formula & space group & method & ML-potential formation energy E$_{form}$ [eV atom⁻¹] & energy in excess of the mixture or the other attempt from a machine-learned interatomic potential [meV/atom] & MLIP pressure at the DFT cell [GPa] \\
\hline
SrRu2Sb2 & I4/mmm & the learned potential PET-MAD (at r²SCAN's structures) & -0.496 & 52 & 0.3 \\
LiNiPdGe & Pnma & the learned potential PET-OMATPES (at r²SCAN's structures) & -0.438 & 44 & 0.0 \\